{"compound": "Sb₄Sn₃", "space_group": "Fd-3m, No. 227", "system": "at 3 GPa", "method": "LDA", "remark": "doubtful: it includes the strain energy of another functional's geometry", "H − H(P63/m) [meV per atom]": 158.9}